Computed values

At the PBEsol+DMFT level, PtPdHgIn [Pmmm] (at 12 GPa) shows a largest persistent d-electron local moment in the paramagnet of 0.015 Bohr magnetons, a largest unscreened (instantaneous) d-shell local moment of 0.631 Bohr magnetons and a QP mass enhancement of 1.007.